First-principles data

GGA-PBE gives PbAs2Sb2O9 (I4/mmm) a formation enthalpy of -1.1 eV/atom.
RPBE predicts that ordered W0.5Mo0.5Co3 (P-6m2, #187) ((0001)-plane biaxial strain: +1%) has a calculated E_gap of 0.0 eV.
GGA-PBE gives In2Al2GaAs5 (C2) a calculated minimum direct energy gap of 0.504 eV.
GGA-PBE gives B3Ga2N6Sb (P3m1, #156) a D(E) averaged from about 0.4 eV below to about 0.4 eV above E_F of 0.140 states/eV per atom.
DFT-LDA predicts that pilsenite (Bi4Te3) ((0001)-plane biaxial strain: +3%) has an energy relative to the unstrained structure of 11.94 meV atom⁻¹ and a mean biaxial stress (tension positive) of 1.867 GPa.
GGA-PBEsol gives AgHgAsS3 (Cc) a formation enthalpy of -0.2 eV/atom.
MACE-MPA-0 (machine-learned potential) gives L12 TiPt3 (Pm-3m) (+2.4% biaxial strain in the (001) plane) (remark: without LO-TO splitting) a top zone-centre optical mode of 177 cm⁻¹.
r²SCAN predicts that AlCo (C2/m, #12) has a D(E) averaged from about 0.2 eV below to about 0.2 eV above E_F of 0.716 states/eV per atom, a spin polarisation near the Fermi level of -45.92 % and a largest single-site spin moment (m_max) of 1.298 Bohr magnetons.